compound; space group; method; remark; formation energy [eV per atom]
Ta5WRu6; Immm, no. 71; BLYP; doubtful: it includes the strain energy of another functional's geometry; -0.3
KZrS2; R-3m, no. 166; LDA; -; -1.8
Mg2HfAu2Ga2; R-3m, no. 166; SCAN+rVV10; -; -0.6
Au6Pd2Sn3Sb; Pmm2, no. 25; LDA; doubtful: it includes the strain energy of another functional's geometry; 0.1
CsB3S5; P1, no. 1; BLYP+D3(BJ); doubtful: it includes the strain energy of another functional's geometry; -0.9
Rh7Al; Fm-3m, no. 225; N12; -; -0.3
TiNi5; F-43m, no. 216; SOGGA; -; -0.2
NaClF; I4/mmm, no. 139; BEEF-vdW; -; -1.9